Calculated properties

Crystal  Symmetry  Theory  Elastic constant C33 [GPa]  Elastic constant C44 [GPa]  Poisson's ratio (Hill average)  Longitudinal speed of sound in a polycrystal [km/s]  Transverse speed of sound in a polycrystal [km/s]  Elastic Debye temperature [K]
CdZnSe2  P-4m2  DFT (PBEsol)  77.98  29.09  0.341  3.946  1.939  221.6